Simulation summary

Compound; Symmetry; Case; observed; Functional; Remark; Result
hcp Ba; P63/mmc; (10-10) surface, 15.0 Å film; Ba (Im-3m): work function = 2.49 eV (average of many determinations); DFT-HSE06; -; vacuum work function 2.3 eV
Ga7SeN8; Cm; close pair; -; HSE12s; doubtful: it includes the strain energy of another functional's geometry; pair interaction energy E_int (negative values indicate attraction) -1.276 eV
TiMnRuSn; F-43m; -; -; DFT-PBEsol; -; net magnetization 0.2 Bohr magnetons per atom
KRb2Ag3O6; P2/m; -; -; DFT-PBEsol; -; volume 17 Å^3/atom
TaMnGe; P-62m; (10-10)-oriented surface, t_film = 22.2 Å; -; DFT-HSE06; -; computed electronic band gap 0.0 eV
tetradymite-type Sb2SeTe2; -; substitutional Mo on the Sb site, 1/14 substitution; -; DFT-r2SCAN; -; "total spin moment per cell 3 μB; maximum site-projected spin moment 2.240 μB"
AgCd3PS6; Cc; neutral Ag-on-P antisite defect, 44-atom supercell; -; DFT-r2SCAN; -; "average outward breathing displacement of the defect's nearest neighbours 0.440 angstrom; largest displacement of a host atom 1.335 angstrom"
Nb2Mo2O9N; P1; middle pair; -; DFT-r2SCAN; -; "electronic density of states near the Fermi level (within about 0.4 eV) 0.201 states/eV per atom; pair interaction energy E_int (negative values indicate attraction) -0.898 eV"